First-principles data

Compound; Symmetry; Method; Lattice parameter a [Å]; Lattice parameter c [Å]; D_calc [g/cm^3]; Average nearest-neighbor distance [Å]; Shortest interatomic contact [Å]
ordered ZnS0.75Se0.25; P3m1; r2SCAN; 3.854; 12.66; 4.453; 2.347; 2.330